Simulation summary

A N substitutional on C (next to 1 Si) in trigonal ordered Ge0.5SiSn0.5C (#156) (x_N = 25%) was studied in PBE, where its lattice parameter a equals 3.402 angstrom, its unit-cell edge length c equals 10.13 angstrom, its avg. dopant–NN distance equals 1.744 angstrom and its change in cell volume per atom equals 7.200 %.